Computed values

At the r²SCAN level, Ba₄Al₆O₁₂(O₂) (space group Cmc2₁) shows a formation energy of -3.09 eV/atom.
According to r²SCAN, ZrSb₂O₇ (space group C2/c) has a formation energy of -2.08 eV/atom.
At the r²SCAN level, Sm₃Fe₄Ge₁₃ (samarium iron germanide) (space group P4₂/mmc) shows a formation energy of -0.21 eV/atom.
At the r²SCAN level, Y₅Si₄ (yttrium silicide) (space group Pnma) shows a formation energy of -0.84 eV/atom.